| Formula | Symmetry | Case | Theory | Remark | Result |
|---|---|---|---|---|---|
| NiCu5Al6 | Cmmm | (010) surface, 6.2 Å film | v2-sregTM | - | density of states within about 0.2 eV of the Fermi energy 0.293 states/eV per atom |
| AuGeZn | F-43m, #216 | - | r²SCAN | - | density of states within about 0.2 eV of the Fermi energy 0.276 states/eV per atom; average vF 11.03 10⁵ m/s |
| As2CaCo2 | I4/mmm, #139 | (101) surface plane, 7.4 Å film | GGA-PBEsol | - | density of states within about 0.2 eV of the Fermi energy 0.595 states/eV per atom; maximum local spin moment 0.000 μ_B |
| AuNb5Pd4 | P4/mmm, #123 | - | HSE | - | density of states within about 0.2 eV of the Fermi energy 0.629 states/eV per atom |
| MnFe6Al5 | - | (010) film, about 12 Å thick ({110} on the underlying cubic axes) | LDA | - | density of states within about 0.2 eV of the Fermi energy 1.256 states/eV per atom; spin polarization near the Fermi level -9.78 %; maximum local spin moment 1.763 μ_B |
| IrNb2S6 | C2/m, #12 | two-dimensional crystal, 2 layers | rMS-RPBEl | - | density of states within about 0.2 eV of the Fermi energy 0.152 states/eV per atom |
| AgZnTe2 | - | (110) film, about 9 Å thick, with S for the outermost Te | SOGGA | doubtful: the cells may differ in a second way, such as a distortion that only some of them made, so their differences needn't come from the stated change | density of states within about 0.2 eV of the Fermi energy 0.568 states/eV per atom |
| AgAl3Ni2 | P3m1, #156 | (11-20) surface plane, 8.3 Å film | HSE | - | density of states within about 0.2 eV of the Fermi energy 0.402 states/eV per atom |